Computed values

DFT-r2SCAN predicts that a free-standing 3.11 nm thick (111) film of Ir (Fm-3m) (14 atomic layers, with 7.8 F atoms/nm² adsorbed in an ordered layer on the top face, 300 K, current along [10-1], by projection on atomic spheres) has a fraction of the ballistic conductance carried by surface states (more than 75% of their weight within 5 Å of the surface) of 0.0 %.